r2SCAN+rVV10 predicts that a Hf atom (bonded to 4 Cl, and to N of the surface) of intact adsorbed HfCl4 on non-crystalline Si3N4 with 4.3 F and 4.3 NH terminations per nm² (at a coverage of 0.86/nm²) (remark: one small patch, and a learned potential made the glass; the surface is metastable, as it has a lower form) has a d_min(Hf–Cl) of 2.32 angstrom, a max. Hf-Cl bond distance of 2.35 angstrom, a Hf(adsorbate)-N(surface) bond distance of 2.38 angstrom and a Δz above the uppermost heavy atom of the adsorbate-free surface of 1.5 angstrom. r2SCAN+rVV10 predicts that a Hf atom (bonded to 4 Cl, and to O of the surface) of intact adsorbed HfCl4 on α-quartz SiO2(10-10) (vicinal silanol density 7.6 nm⁻²) (at a coverage of 0.76/nm²) has a d_min(Hf–Cl) of 2.32 angstrom, a max. Hf-Cl bond distance of 2.39 angstrom, a Hf(adsorbate)-O(surface) bond distance of 2.29 angstrom and a Δz above the uppermost heavy atom of the adsorbate-free surface of 2.3 angstrom.